{"compound": "WAl5", "space_group": "P6322", "method": "LAK", "volume per atom [Å³/atom]": 15}